1. Mo(110), with half a layer of O in threefold hollows (2×1), then modified (added Cl: 3.6 per nm²), recoil ejection of Cl from the surface, kick along the outward normal to the Cl atom, which has 3 Cl-Mo bonds to the surface and is outermost, 1.12 nm² cell at 0 K, one trajectory after a recoil of 4.289 eV: r²SCAN molecular dynamics peak pull-back force F_max(Cl) 2.22 eV/Å, upward displacement of the Cl atom at maximum force 0.68 angstrom, θ_exit (from the surface normal, as the Cl comes clear) 1 °, in-plane E_k of the Cl recoil as it escapes the surface 0.00 eV, lattice kinetic energy as the departing Cl atom clears the slab 0.11 eV, greatest atomic displacement in the substrate at the instant the recoiling Cl escapes 0.12 angstrom